Calculated properties

Cu2AuNbTe4 (P-42m) by r²SCAN+rVV10 => shear modulus 23 GPa, Young's modulus 57 GPa
Cu4Ti11S24 (R-3), (10-14) surface by r2SCAN (remark: perhaps lowered by a distortion) => surface energy 0.35 J/m2